First-principles data

Crystal & Space group & System & Method & Remark & Result \\
\hline
luzonite-type Ga$_{3}$AlAs$_{4}$ & - & Be incorporated on the Al sublattice (Be$_{Al}$), atomically ordered alloy, growth limit most favourable to defect formation, beryllium and aluminum chemical potentials of -0.1 and -0.94 eV, respectively, measured from the elements & r2SCAN with HSE06 band edges + a hydrogenic model with r2SCAN's band mass & not checked against measurements & formation energy with Fermi level at valence band top (charge 0) 0.58 eV \\
B-niobium(V) oxide & C2/c & Ag incorporated on the Nb sublattice (Ag$_{Nb}$), using elemental reference phases for the atomic chemical potentials & HSE06 & an unsure finite-size correction; a hybrid suits this metal reservoir poorly; not checked against measurements & formation energy with Fermi level at valence band top (charge +6) 5.10 eV \\
argutite (germania) & - & Pd incorporated on the Ge sublattice (Pd$_{Ge}$), under the most favourable growth conditions for the dopant, Δμ_Pd = -0.08 eV and Δμ_Ge = -3.25 eV relative to the elemental phases & r2SCAN with HSE06 band edges & not checked against measurements & formation energy with Fermi level at valence band top (charge 0) 1.09 eV; formation energy with Fermi level at valence band top (charge -1) 4.37 eV; formation energy with Fermi level at valence band top (charge -2) 8.49 eV; formation energy with Fermi level in mid gap 1.09 eV \\
Zn$_{4}$SeS$_{3}$ & P$\bar{4}$3m & Ta incorporated on the Zn sublattice (Ta$_{Zn}$), atomically ordered alloy, growth limit most favourable to defect formation, tantalum and zinc chemical potentials of -0.25 and -0.12 eV, respectively, measured from the elements & r2SCAN with HSE06 band edges & not checked against measurements & formation energy with Fermi level at valence band top (charge +2) -0.45 eV; formation energy with Fermi level at valence band top (charge +1) 0.71 eV; formation energy with Fermi level at valence band top (charge 0) 3.47 eV; formation energy with Fermi level at valence band top (charge -1) 6.28 eV; formation energy with Fermi level at valence band top (charge -2) 9.70 eV; formation energy with Fermi level in mid gap 2.23 eV \\